First-principles data

P-type carriers in Zn2GaPN4 (I-4) was studied in r2SCAN + SOC, where its Seebeck coefficient α for a doping density of 1e+18/cm³ at 900 K equals 803 uV/K, its Seebeck coefficient α for a doping density of 1e+19/cm³ at 900 K equals 604 uV/K, its Seebeck coefficient α for a doping density of 1e+20/cm³ at 900 K equals 407 uV/K and its Seebeck coefficient α for a doping density of 1e+21/cm³ at 900 K equals 221 uV/K. Within DFT (r2SCAN), Y3PN5 (I4/mcm) is found to have a Δa/a0 in percent at a ΔV/V0 of 1% of 0.38 and a linear strain along c (%) per 1% increase in volume of 0.23.